| formula | symmetry | system | theory | remark | result |
|---|---|---|---|---|---|
| stannite copper zinc tin sulphide | - | nitrogen on the sulfur site, in the growth that favours it most | r2SCAN with HSE06 band edges | further charges may be stable | formation energy at the VBM for charge state -1 3.26 eV |
| monoclinic LaSb3Te6 | P21/m, monoclinic | tellurium-on-antimony antisite, site 2e at 0.95 0.25 0.69, in the growth that favours it most | r2SCAN+rVV10 with HSE06 band edges | - | formation energy at the VBM for charge state +1 0.73 eV; formation energy at the VBM for charge state 0 1.19 eV; formation energy at the VBM for charge state -1 1.67 eV |
| MgZnO2 | Pmc21 | F on O's site, site 2a at 0 0.16 0.62 | HSE06 hybrid DFT | - | (+1/0) thermodynamic transition level above the valence band edge 3.77 eV; (+1/0) thermodynamic transition level below the conduction band edge 0.08 eV |
| norsethite barium magnesium carbonate | R-3c, rhombohedral | interstitial barium, in the growth that favours it most | r2SCAN with HSE06 band edges | further charges may be stable | ΔHf (EF = E_VBM + Eg/2) 6.51 eV |